DFT results

With r²SCAN, we obtain for an O atom (bonded to 1 In and 3 Zn; 3.31 Å from the defect) at an O vacancy holding one H (charge +1; as H on metal; the missing O was bonded to 2 In and 2 Zn; nearest metals Zn at 2.0 Å, In at 2.1 Å, Zn at 2.1 Å, In at 2.5 Å and Zn at 2.9 Å) in amorphous In-Zn oxide (In:Zn = 1:2) (remark: not checked against measurements; a learned potential made the glass; without the cell's charged background, about 0.2 eV higher per unit of positive charge; with the core hole its sign may differ) an initial-state O 1s binding-energy shift (relative to its element's mean in the defect-free film) of -0.23 eV and an initial-state O 1s binding-energy shift (relative to the same atom without the defect) of -0.16 eV.
Calculations on an O atom (neighbours Ga at 1.85 Å (which has 4 O), Ga at 1.98 Å (5 O), In at 2.25 Å (5 O); 2.39 Å from the defect) at an O vacancy (charge +2; the missing O was bonded to 2 Ga and 1 Zn; nearest metals Zn at 2.1 Å, Ga at 2.4 Å, Zn at 2.9 Å, Ga at 2.9 Å and In at 3.1 Å) in a-InGaZnO₄ with r²SCAN (remark: not checked against measurements; a learned potential made the glass; without the cell's charged background, about 0.2 eV higher per unit of positive charge; with the core hole its sign may differ) yield an initial-state O 1s binding-energy shift (relative to its element's mean in the defect-free film) of 0.20 eV and an initial-state O 1s binding-energy shift (relative to the same atom without the defect) of 0.49 eV.
With r²SCAN, we obtain for an O atom (bonded to 2 In and 2 Zn; 3.13 Å from the defect) at an O vacancy (charge +2; the missing O was bonded to 2 In and 2 Zn; nearest metals Zn at 2.3 Å, Zn at 2.4 Å, In at 2.5 Å, In at 2.6 Å and Zn at 2.9 Å) in amorphous indium-zinc oxide (1:3 In:Zn) (remark: not checked against measurements; a learned potential made the glass; without the cell's charged background, about 0.2 eV higher per unit of positive charge; with the core hole its sign may differ) an initial-state O 1s binding-energy shift (relative to its element's mean in the defect-free film) of 0.33 eV and an initial-state O 1s binding-energy shift (relative to the same atom without the defect) of 0.38 eV.
Calculations on interstitial H (charge +1) in amorphous Ga-Zn oxide (Ga:Zn = 1:5) with r²SCAN (remark: not checked against measurements; a learned potential made the glass; without the cell's charged background, about 0.2 eV higher per unit of positive charge; with the core hole its sign may differ; some sites include a lasting rearrangement of the glass) yield an initial-state O 1s binding-energy shift (averaged over the O other than a hydroxyl's within 4 Å of the defect, relative to the same atoms without it, mean over 28 sites) of 0.08 eV, an initial-state O 1s binding-energy shift (averaged over the O other than a hydroxyl's within 4 Å of the defect, relative to the same atoms without it, lowest of 28 sites) of -0.10 eV and an initial-state O 1s binding-energy shift (averaged over the O other than a hydroxyl's within 4 Å of the defect, relative to the same atoms without it, highest of 28 sites) of 0.21 eV.
With r²SCAN, we obtain for an O atom (bonded to 2 In and 1 Zn; to 3 In and 1 Zn without the defect; 1.64 Å from the defect) at interstitial H (charge -1; as a hydroxyl; nearest metals In at 2.6 Å, Zn at 2.6 Å, In at 2.6 Å, In at 2.9 Å and Zn at 2.9 Å) in amorphous indium-zinc oxide (1:1 In:Zn) (remark: not checked against measurements; a learned potential made the glass; metals trap two of the electrons, and in HSE06 such forms are almost never as stable as charge +1; includes a lasting rearrangement of the glass; without the cell's charged background, about 0.2 eV higher per unit of positive charge; with the core hole its sign may differ) an initial-state O 1s binding-energy shift (relative to its element's mean in the defect-free film) of -0.20 eV and an initial-state O 1s binding-energy shift (relative to the same atom without the defect) of -0.35 eV.
Calculations on an O atom (bonded to 1 In and 2 Ga; 2.68 Å from the defect) at an O vacancy (charge +2; the missing O was bonded to 3 Ga; nearest metals Ga at 2.1 Å, Ga at 2.3 Å, Ga at 2.7 Å, Ga at 2.7 Å and Ga at 3.8 Å) in amorphous indium-gallium oxide (1:5 In:Ga) with r²SCAN (remark: not checked against measurements; a learned potential made the glass; without the cell's charged background, about 0.2 eV higher per unit of positive charge; with the core hole its sign may differ) yield an initial-state O 1s binding-energy shift (relative to its element's mean in the defect-free film) of 0.09 eV and an initial-state O 1s binding-energy shift (relative to the same atom without the defect) of 0.18 eV.
Calculations on an O atom (bonded to 3 In; 3.39 Å from the defect) at an O vacancy holding two H (charge 0; as two H on metals; the missing O was bonded to 4 In; nearest metals In at 1.9 Å, In at 2.1 Å, In at 2.4 Å, In at 2.6 Å and In at 3.4 Å) in amorphous indium-zinc oxide (2:1 In:Zn) with r²SCAN (remark: not checked against measurements; a learned potential made the glass; with the core hole its sign may differ) yield an initial-state O 1s binding-energy shift (relative to its element's mean in the defect-free film) of 0.16 eV and an initial-state O 1s binding-energy shift (relative to the same atom without the defect) of 0.06 eV.
With r²SCAN, we obtain for an O atom (bonded to 1 In, 2 Ga and 1 Zn; 2.70 Å from the defect) at interstitial H (charge -1; as a hydroxyl; nearest metals Zn at 2.4 Å, Ga at 2.4 Å, In at 2.7 Å, Zn at 2.8 Å and Zn at 2.8 Å) in a-InGaZnO (In:Ga:Zn = 1:3:2) (remark: not checked against measurements; a learned potential made the glass; metals trap two of the electrons, and in HSE06 such forms are almost never as stable as charge +1; without the cell's charged background, about 0.2 eV higher per unit of positive charge; with the core hole its sign may differ) an initial-state O 1s binding-energy shift (relative to its element's mean in the defect-free film) of -0.46 eV and an initial-state O 1s binding-energy shift (relative to the same atom without the defect) of -0.06 eV.
With r²SCAN, we obtain for an O atom (bonded to 3 In and 1 Zn; 3.88 Å from the defect) at interstitial H (charge +1; as a hydroxyl; nearest metals Ga at 2.5 Å, In at 2.6 Å, Ga at 2.6 Å, In at 2.7 Å and In at 2.8 Å) in a-InGaZnO (In:Ga:Zn = 3:2:1) (remark: not checked against measurements; a learned potential made the glass; without the cell's charged background, about 0.2 eV higher per unit of positive charge; with the core hole its sign may differ) an initial-state O 1s binding-energy shift (relative to its element's mean in the defect-free film) of -0.39 eV and an initial-state O 1s binding-energy shift (relative to the same atom without the defect) of 0.06 eV.
Calculations on an O atom (bonded to 2 In and 1 Zn; 3.72 Å from the defect) at an O vacancy holding one H (charge +1; as H on metal; the missing O was bonded to 4 In; nearest metals In at 2.1 Å, In at 2.3 Å, In at 2.5 Å, In at 2.6 Å and Ga at 3.3 Å) in a-InGaZnO (In:Ga:Zn = 4:1:1) with r²SCAN (remark: not checked against measurements; a learned potential made the glass; without the cell's charged background, about 0.2 eV higher per unit of positive charge; with the core hole its sign may differ) yield an initial-state O 1s binding-energy shift (relative to its element's mean in the defect-free film) of -0.11 eV and an initial-state O 1s binding-energy shift (relative to the same atom without the defect) of 0.22 eV.
With r²SCAN, we obtain for an O atom (bonded to 2 In, 1 Ga and 1 Zn; 3.59 Å from the defect) (the higher in shift of 2 such) at an O vacancy holding two H (charge +2; as one H on metal and a hydroxyl; the missing O was bonded to 1 In and 2 Ga; nearest metals Ga at 1.9 Å, In at 2.1 Å, Ga at 2.5 Å, In at 3.1 Å and Ga at 3.5 Å) in a-InGaZnO (In:Ga:Zn = 2:3:1) (remark: not checked against measurements; a learned potential made the glass; without the cell's charged background, about 0.2 eV higher per unit of positive charge; with the core hole its sign may differ) an initial-state O 1s binding-energy shift (relative to its element's mean in the defect-free film) of 0.76 eV and an initial-state O 1s binding-energy shift (relative to the same atom without the defect) of 0.91 eV.
With r²SCAN, we obtain for an O atom (bonded to 1 In and 3 Zn; 3.52 Å from the defect) at interstitial H (charge +1; as a hydroxyl; nearest metals In at 2.7 Å, In at 2.8 Å, Zn at 2.8 Å, Zn at 2.8 Å and Ga at 3.1 Å) in amorphous In-Ga-Zn oxide (In:Ga:Zn = 2:1:3) (remark: not checked against measurements; a learned potential made the glass; includes a lasting rearrangement of the glass; without the cell's charged background, about 0.2 eV higher per unit of positive charge; with the core hole its sign may differ) an initial-state O 1s binding-energy shift (relative to its element's mean in the defect-free film) of -0.05 eV and an initial-state O 1s binding-energy shift (relative to the same atom without the defect) of 0.02 eV.
Calculations on an O atom (bonded to 3 In and 1 Zn; 3.56 Å from the defect) at interstitial H (charge -1; as a hydroxyl; nearest metals Zn at 2.5 Å, In at 2.6 Å, In at 2.6 Å, Ga at 2.6 Å and In at 2.9 Å) in a-InGaZnO (In:Ga:Zn = 3:1:1) with r²SCAN (remark: not checked against measurements; a learned potential made the glass; metals trap two of the electrons, and in HSE06 such forms are almost never as stable as charge +1; includes a lasting rearrangement of the glass; without the cell's charged background, about 0.2 eV higher per unit of positive charge; with the core hole its sign may differ) yield an initial-state O 1s binding-energy shift (relative to its element's mean in the defect-free film) of 0.19 eV and an initial-state O 1s binding-energy shift (relative to the same atom without the defect) of 0.07 eV.
Calculations on an O atom (bonded to 3 In and 1 Zn; 3.63 Å from the defect) at an O vacancy (charge 0; the missing O was bonded to 2 In and 2 Zn; nearest metals In at 1.6 Å, Zn at 1.9 Å, In at 2.2 Å, Zn at 2.7 Å and In at 3.8 Å) in amorphous indium-zinc oxide (5:1 In:Zn) with r²SCAN (remark: not checked against measurements; a learned potential made the glass; it may ionize in a larger cell; with the core hole its sign may differ) yield an initial-state O 1s binding-energy shift (relative to its element's mean in the defect-free film) of 0.09 eV and an initial-state O 1s binding-energy shift (relative to the same atom without the defect) of 0.06 eV.
With r²SCAN, we obtain for an O atom (bonded to 1 Ga and 3 Zn; 3.58 Å from the defect) at interstitial H (charge +1; as a hydroxyl; nearest metals Zn at 2.5 Å, Ga at 2.7 Å, In at 2.8 Å, Zn at 3.0 Å and Zn at 3.1 Å) in amorphous In-Ga-Zn oxide (In:Ga:Zn = 1:3:6) (remark: not checked against measurements; a learned potential made the glass; without the cell's charged background, about 0.2 eV higher per unit of positive charge; with the core hole its sign may differ) an initial-state O 1s binding-energy shift (relative to its element's mean in the defect-free film) of 0.08 eV and an initial-state O 1s binding-energy shift (relative to the same atom without the defect) of -0.28 eV.
With r²SCAN, we obtain for an O atom (bonded to 3 Ga; 3.51 Å from the defect) at interstitial H (charge -1; as a hydroxyl; nearest metals Ga at 2.4 Å, In at 2.6 Å, Ga at 2.7 Å, Ga at 2.8 Å and Ga at 3.1 Å) in amorphous indium-gallium oxide (1:2 In:Ga) (remark: not checked against measurements; a learned potential made the glass; metals trap two of the electrons, and in HSE06 such forms are almost never as stable as charge +1; includes a lasting rearrangement of the glass; without the cell's charged background, about 0.2 eV higher per unit of positive charge; with the core hole its sign may differ) an initial-state O 1s binding-energy shift (relative to its element's mean in the defect-free film) of 0.14 eV and an initial-state O 1s binding-energy shift (relative to the same atom without the defect) of 0.10 eV.